First-principles data

According to r2SCAN, the (320) surface of HgZn2Si3As6 in Pna21 has a surface energy of 0.58 J/m2.
At the r²SCAN+rVV10 level, Bi2MgO4 in P42/mbc shows a volume of 15.8 Å³/atom.